With DFT (PBEsol), we obtain for MnP-type palladium monosilicide(010) surface (Pnma, no. 62) (d_slab = 3.4 Å) a work function Φ of 4.7 eV.

With PBE+D3(BJ), we obtain for an ultrathin sheet of brucite MgH2O2 (P-3m1, no. 164) (5-layer stack) a z_max − z_min of the atomic positions of 22.41 angstrom and an average interlayer spacing of 4.595 angstrom.

Calculations on Sn4TeS3 (Pm-3m, no. 221) with LDA (VWN) (remark: doubtful: it includes the strain energy of another functional's geometry) yield a mixing energy relative to SnTe and SnS in the Fm-3m structure of 74.51 meV/atom.

Calculations on the niobium tungsten sulfide NbWS4 (Cm, no. 8) with rev-vdW-DF2 yield a DOS near EF (about ±0.2 eV) of 0.484 states/eV per atom.

Calculations on Se-site S in copper thallium selenide Cu2TlSe2 (I4/mmm, no. 139) (10% S doping) with r2SCAN meta-GGA yield a DOS near EF (about ±0.4 eV) of 0.490 states/eV per atom.

Calculations on the Pt-Ga compound Pt2Ga3 (P-3m1, no. 164) with DFT (PBEsol) yield a formation energy of -0.6 eV atom⁻¹.

With MACE-MPA-0 (machine-learned potential), we obtain for the lithium aluminum gallium oxide Li3Al2GaO6 (C2/m, no. 12) a Voigt–Reuss–Hill shear modulus of 95.94 GPa, a VRH Young's modulus of 237.4 GPa, a highest Γ-point phonon frequency of the simulation cell of 643.6 cm^-1 and a mixing energy relative to LiAlO2 and LiGaO2 in the R-3m structure of 3.080 meV/atom.

Calculations on the (100) surface of sodium lithium aluminum selenide NaLiAl2Se4 (C222_1, no. 20) (d_slab = 9.1 Å) with PET-OMAD-S (machine-learned potential) yield a surface energy σ of 0.9 J/m^2.

With DFT-LDA, we obtain for the (0001) surface of beta-Ge3N4 (P63/m) (7.8 Å film) a CBM depth below vacuum of 5.5 eV.

With PBE+D3(BJ), we obtain for an ultrathin sheet of 4H-niobium diselenide (P-6m2, no. 187) (4-layer stack) a DOS near EF (about ±0.2 eV) of 0.866 states/eV per atom.

With DFT (PBEsol), we obtain for the (100) surface of Y-Pd-Pb compound Y2Pd2Pb (P4/mbm, no. 127) (d_slab = 7.7 Å) (remark: doubtful) a DOS near EF (about ±0.2 eV) of 0.674 states/eV per atom.

Calculations on the potassium magnesium nickel fluoride K2MgNiF6 (P4/mmm, no. 123) with r2SCAN meta-GGA yield a largest local spin magnetic moment μ_spin of 1.779 μB and a mixing energy relative to KNiF3 and KMgF3 in the Pm-3m structure of -3.654 meV/atom.